Crystal	System	Functional	Remark	Result
antiparallel bilayer of WS2 on MoS2 midway between AbA BaB and AbA CbC stacking	stacking sequence read from the bottom, uppercase = anion, commensurately strained, vertical applied field E = D/ε_0, up is positive, frozen geometry	LDA	not checked against measurements	energy relative to AbA BaB stacking at 2 V/nm 27.50 meV per unit cell
slab model of the orthorhombic Pbcn ZrO2 (011) surface (free-standing, 12 cation layers)	hkl relative to a 5.0 Å × 5.6 Å × 5.2 Å cell, unpassivated	r²SCAN+rVV10	not checked against measurements; the Pbcn crystal isn't quite a minimum; the film left that phase as it relaxed, and what it became depends on the search	excess normal force per unit width per face along the 5.03 Å cell edge (positive in tension) -7.19 N/m; surface excess stress per side of the slab, at right angles to the 5.03 Å cell axis (negative if compressive) -1.32 N/m; absolute excess shear stress per surface along the 5.03 Å lattice vector 0.01 N/m
a-InGaZnO4 (low density, 5.53 g/cc)	In atom (with a share of the trapped electrons; neighbours O at 2.12, 2.20 and 2.20 Å; nearest metal In at 2.88 Å; 5.23 Å from the defect) at interstitial H (charge -1; as a hydroxyl; nearest metals In at 2.5 Å, Ga at 2.5 Å, Ga at 2.6 Å, Zn at 2.6 Å and In at 3.1 Å)	LAK ΔSCF on r²SCAN geometries	not checked against measurements; a learned potential made the glass; metals trap two of the electrons, and in HSE06 such forms are almost never as stable as charge +1; includes a lasting rearrangement of the glass; without the cell's charged background, about 0.2 eV higher per unit of positive charge	In 3d core-level shift (CLS) from the mean In binding energy in the pristine film -0.36 eV
bare CoSi2(111), ending in a Si-Co-Si trilayer	surface Co atom (bonded to 2 H and 7 Si; 0.3 Å below the adsorbate-free surface's top heavy atom) beside reacted H2 (split into 2 × H (on Co and Si)), coverage 0.91 per nm²	PBEsol ΔSCF on r²SCAN+rVV10 geometries	its lab check passed, but had no case like this; its calibration, in a metal, may not carry over; other products may be lower	Co 2p3/2 XPS peak position on a Fermi-referenced binding-energy scale calibrated with one measured line 778.68 eV